| formula | case | functional | remark | result |
|---|---|---|---|---|
| transfer of one hydrogen atom from adsorbed CH₂OH to the Mo/N-terminated β-Mo₂N(001) surface to leave adsorbed HCHO | - | harmonic transition-state theory on rev-vdW-DF2 | this method missed its lab check on barriers; the program warned about an electronic state | log10(kf/s⁻¹) at 200 °C 8.4; log10(kf/s⁻¹) at 300 °C 9.1; log10(kf/s⁻¹) at 400 °C 9.7 |
| reaction Al(C2H5)(acac)* → Al(acac)* + C2H5* on Al/Co-terminated CoAl(110) | acac: acetylacetonate | harmonic transition-state theory on optB88-vdW//rev-vdW-DF2 | the same calculation in rev-vdW-DF2 missed its lab check on barriers; the program warned about an electronic state | log10(kf/s⁻¹) at 200 °C 5.7; log10(kf/s⁻¹) at 300 °C 7.3; log10(kf/s⁻¹) at 400 °C 8.4 |
| surface decomposition of SiHI₃* to SiI₃* + H* on the Si termination of tetragonal-phase WSi₂(112) | - | harmonic transition-state theory on optB88-vdW//rev-vdW-DF2 | the same calculation in rev-vdW-DF2 missed its lab check on barriers; a pose with a barely broken bond is lower; further bonds break past the saddle | log10(kf/s⁻¹) at 200 °C 11.2; log10(kf/s⁻¹) at 300 °C 11.6; log10(kf/s⁻¹) at 400 °C 11.8 |
| reaction Rh(acac)(cod)* → Rh(cod)* + acac* on Rh(211) | acac: acetylacetonate, cod: 1,5-cyclooctadiene | harmonic transition-state theory on RPBE//rev-vdW-DF2 | DFT didn't follow the whole path | log10(kf/s⁻¹) at 200 °C 11.6; log10(kf/s⁻¹) at 300 °C 11.9; log10(kf/s⁻¹) at 400 °C 12.1; log10 of the reverse rate constant in s⁻¹ at 300 °C, per site at unit coverages -3.2; log10 γ at 300 °C, γ = reaction probability per gas-surface collision -8.4 |
| surface reaction CH₃CH₂OH(ads) + Cl(ads) → CH₃CH₂O(ads) + HCl(ads) on Ru(0001) | - | harmonic transition-state theory on RPBE//rev-vdW-DF2 | - | log10 of the forward rate constant in site⁻¹ s⁻¹ at 200 °C and unit coverages -3.9; log10 of the forward rate constant in site⁻¹ s⁻¹ at 300 °C and unit coverages -0.8; log10 of the forward rate constant in site⁻¹ s⁻¹ at 400 °C and unit coverages 1.4; log10 of the reverse rate constant in s⁻¹ at 300 °C, per site at unit coverages 8.3 |
| H-transfer step from adsorbed CH₃CH₂CHCH₂ to the Ir(211) surface, CH₃CH₂CHCH₂* → CH₃CHCHCH₂* + H* | - | harmonic transition-state theory on RPBE//rev-vdW-DF2 | - | log10(kf/s⁻¹) at 200 °C 11.6; log10(kf/s⁻¹) at 300 °C 11.8; log10(kf/s⁻¹) at 400 °C 11.9; log10 of the reverse rate constant in s⁻¹ at 300 °C, per site at unit coverages 4.1; log10 γ at 300 °C, γ = reaction probability per gas-surface collision 0.0 |
| fragmentation of surface-bound SiIN(CH₃)₂ into N(CH₃)₂ and SiI adsorbates on ZrSi₂(021) (Si as the terminating layer, unit cell edges c < a < b) | - | harmonic transition-state theory on rev-vdW-DF2 | this method missed its lab check on barriers | log10(kf/s⁻¹) at 200 °C 7.6; log10(kf/s⁻¹) at 300 °C 8.4; log10(kf/s⁻¹) at 400 °C 8.9; log10 of the reverse rate constant in s⁻¹ at 300 °C, per site at unit coverages 3.0 |
| Si₃H₈(a) → SiH₃SiHSiH₃(a) + H(a) on Si-terminated t-MoSi₂(112) predosed to a coverage of 12.1 O atoms/nm² | 1.24 nm² surface supercell | harmonic transition-state theory on RPBE//rev-vdW-DF2 | the surface itself rearranges; the layer has a lower arrangement that the search missed; may include a further rebuilding of the surface; the reactant is unbound in this method, so this means little | log10(kf/s⁻¹) at 200 °C 0.7; log10(kf/s⁻¹) at 300 °C 2.8; log10(kf/s⁻¹) at 400 °C 4.3 |
| N-transfer step from adsorbed CH₃C(N)N to the Co(0001) surface, CH₃C(N)N* → CH₃CN* + N* | - | harmonic transition-state theory on RPBE//rev-vdW-DF2 | the program warned about an electronic state | log10(kf/s⁻¹) at 200 °C 4.9; log10(kf/s⁻¹) at 300 °C 6.4; log10(kf/s⁻¹) at 400 °C 7.5; log10 of the reverse rate constant in s⁻¹ at 300 °C, per site at unit coverages 3.7 |
| reaction Cu(hfac)(cod)* → Cu(CF3C(O)CC(CF3)O)(cod)* + H* on Cu(111) | cod: 1,5-cyclooctadiene, hfac: hexafluoroacetylacetonate | harmonic transition-state theory on RPBE//rev-vdW-DF2 | only an estimate, as no saddle converged; the reactant is unbound in this method, so this means little | log10(kf/s⁻¹) at 200 °C -6.8; log10(kf/s⁻¹) at 300 °C -3.3; log10(kf/s⁻¹) at 400 °C -0.8 |
| the reaction Ti(N(CH3)2)2(C2H5)Cl* → Ti(N(CH3)2)2Cl* + C2H5* on Al-terminated γ-TiAl(110) | - | harmonic transition-state theory on r²SCAN+rVV10//rev-vdW-DF2 | the same calculation in rev-vdW-DF2 missed its lab check on barriers; the energy of spin polarization is rev-vdW-DF2's; the slab's lower magnetic state isn't used | log10(kf/s⁻¹) at 200 °C 6.4; log10(kf/s⁻¹) at 300 °C 7.7; log10(kf/s⁻¹) at 400 °C 8.7; log10 of the reverse rate constant in s⁻¹ at 300 °C, per site at unit coverages 5.1 |
| reaction CuH* + H* → Cu* + H2* on Al-terminated θ-CuAl2(001) | - | harmonic transition-state theory on rev-vdW-DF2 | this method missed its lab check on barriers; the saddle is only one stage's, and another may be higher; a lower minimum lies just before the saddle; DFT didn't follow the whole path | log10 of the forward rate constant in site⁻¹ s⁻¹ at 200 °C and unit coverages 6.7; log10 of the forward rate constant in site⁻¹ s⁻¹ at 300 °C and unit coverages 7.9; log10 of the forward rate constant in site⁻¹ s⁻¹ at 400 °C and unit coverages 8.7 |
| formation of SiF₂I* and an adsorbed iodine atom from SiF₂I₂* on silicon-terminated C49-type TiSi₂(021) (Miller indices for a < c < b) | - | harmonic transition-state theory on r²SCAN+rVV10//rev-vdW-DF2 | the same calculation in rev-vdW-DF2 missed its lab check on barriers | log10(kf/s⁻¹) at 200 °C 10.3; log10(kf/s⁻¹) at 300 °C 10.7; log10(kf/s⁻¹) at 400 °C 11.0; log10 γ at 300 °C, γ = reaction probability per gas-surface collision -2.8 |
| the reaction SiCl2* → SiCl* + Cl* on Si/Ti-terminated Ti5Si3(0001) | - | harmonic transition-state theory on r²SCAN+rVV10//rev-vdW-DF2 | the same calculation in rev-vdW-DF2 missed its lab check on barriers; run without spin, with rev-vdW-DF2's change with spin added; the program warned about an electronic state; the barrier may be too low, as DFT didn't follow the whole path; the saddle is mainly another motion than the bond's breaking | log10(kf/s⁻¹) at 200 °C 6.3; log10(kf/s⁻¹) at 300 °C 7.5; log10(kf/s⁻¹) at 400 °C 8.3; log10 of the reverse rate constant in s⁻¹ at 300 °C, per site at unit coverages -0.5; log10 γ at 300 °C, γ = reaction probability per gas-surface collision 0.0 |
| SiIN(C(CH₃)(NCH(CH₃)₂))(CH(CH₃)₂)* → iPr-amd* + SiI* on the Ni/Si-terminated NiSi(111) surface | iPr-amd: N,N'-diisopropylacetamidinate | harmonic transition-state theory on r²SCAN+rVV10//rev-vdW-DF2 | the same calculation in rev-vdW-DF2 missed its lab check on barriers; the surface itself rearranges; the saddle has no imaginary mode on a rigid slab; the saddle is mainly another motion than the bond's breaking | log10(kf/s⁻¹) at 200 °C 8.8; log10(kf/s⁻¹) at 300 °C 9.6; log10(kf/s⁻¹) at 400 °C 10.1 |
| CNH₂* → CNH* + H* on the Si-terminated NiSi₂(111) surface | - | harmonic transition-state theory on optB88-vdW//rev-vdW-DF2 | the same calculation in rev-vdW-DF2 missed its lab check on barriers | log10(kf/s⁻¹) at 200 °C 5.0; log10(kf/s⁻¹) at 300 °C 6.4; log10(kf/s⁻¹) at 400 °C 7.3; log10 of the reverse rate constant in s⁻¹ at 300 °C, per site at unit coverages 4.0 |
| the reaction CH3NH2* → CH3* + NH2* on Al/Ir-terminated IrAl(110) | - | harmonic transition-state theory on optB88-vdW//rev-vdW-DF2 | the same calculation in rev-vdW-DF2 missed its lab check on barriers | log10(kf/s⁻¹) at 200 °C -6.3; log10(kf/s⁻¹) at 300 °C -2.7; log10(kf/s⁻¹) at 400 °C -0.1; log10 of the reverse rate constant in s⁻¹ at 300 °C, per site at unit coverages -4.6; log10 γ at 300 °C, γ = reaction probability per gas-surface collision -10.6 |
| elementary step SiCl₂CH₃(ad) → CH₃(ad) + SiCl₂(ad) on TiSi(210) terminated by Si atoms (axis order b < c < a) | - | harmonic transition-state theory on rev-vdW-DF2 | this method missed its lab check on barriers | log10(kf/s⁻¹) at 200 °C -0.9; log10(kf/s⁻¹) at 300 °C 1.5; log10(kf/s⁻¹) at 400 °C 3.2; log10 of the reverse rate constant in s⁻¹ at 300 °C, per site at unit coverages 7.6 |
| BC* dissociation into B* and C* on Mo(110) | - | harmonic transition-state theory on optB88-vdW//rev-vdW-DF2 | the same calculation in rev-vdW-DF2 missed its lab check on barriers | log10(kf/s⁻¹) at 200 °C 0.0; log10(kf/s⁻¹) at 300 °C 2.3; log10(kf/s⁻¹) at 400 °C 4.0; log10 of the reverse rate constant in s⁻¹ at 300 °C, per site at unit coverages 6.1 |
| reaction Co(NO)* → Co* + NO* on Si-terminated CoSi2(111) precovered with 2.7 Co per nm² | 1.12 nm² surface supercell | harmonic transition-state theory on optB88-vdW//rev-vdW-DF2 | the same calculation in rev-vdW-DF2 missed its lab check on clean surfaces' barriers; the program warned about an electronic state | log10(kf/s⁻¹) at 200 °C -2.3; log10(kf/s⁻¹) at 300 °C 0.3; log10(kf/s⁻¹) at 400 °C 2.2; log10 of the reverse rate constant in s⁻¹ at 300 °C, per site at unit coverages -0.4 |
| splitting of adsorbed Ta(CH₃)₂(NH₃)Cl₂ into adsorbed Ta(CH₃)₂(NH₂)Cl₂ and one hydrogen adatom on the nitrogen-terminated (10-11) plane of epsilon-phase TaN | - | harmonic transition-state theory on optB88-vdW//rev-vdW-DF2 | the same calculation in rev-vdW-DF2 missed its lab check on barriers; further bonds break past the saddle | log10(kf/s⁻¹) at 200 °C 4.1; log10(kf/s⁻¹) at 300 °C 5.6; log10(kf/s⁻¹) at 400 °C 6.7; log10 of the reverse rate constant in s⁻¹ at 300 °C, per site at unit coverages -3.9 |
| H-transfer step from adsorbed NH₂NH to the W(110) surface, NH₂NH* → NHNH* + H* | - | harmonic transition-state theory on rev-vdW-DF2 | this method missed its lab check on barriers | log10(kf/s⁻¹) at 200 °C 4.8; log10(kf/s⁻¹) at 300 °C 6.4; log10(kf/s⁻¹) at 400 °C 7.5; log10 of the reverse rate constant in s⁻¹ at 300 °C, per site at unit coverages -2.4 |
| reaction Al(CH3)* → Al* + CH3* on Al/Sc-terminated Al3Sc(111) precovered with 9.5 C per nm² | 1.16 nm² surface supercell | harmonic transition-state theory on RPBE//rev-vdW-DF2 | the surface itself rearranges; the layer rearranges into a higher form than its reference, and a lower one may exist; the layer has a lower arrangement that the search missed; the barrier may be far too high, as the path may not begin at the reactant's lowest pose; may include a further rebuilding of the surface | log10(kf/s⁻¹) at 200 °C 0.4; log10(kf/s⁻¹) at 300 °C 2.6; log10(kf/s⁻¹) at 400 °C 4.2 |
| the reaction Mo(C6H6)* → Mo(cyclo[CCHCHCHCHCH])* + H* on Si-terminated Mo3Si(110) | - | harmonic transition-state theory on optB88-vdW//rev-vdW-DF2 | the same calculation in rev-vdW-DF2 missed its lab check on barriers | log10(kf/s⁻¹) at 200 °C -4.6; log10(kf/s⁻¹) at 300 °C -1.6; log10(kf/s⁻¹) at 400 °C 0.5; log10 of the reverse rate constant in s⁻¹ at 300 °C, per site at unit coverages 4.0 |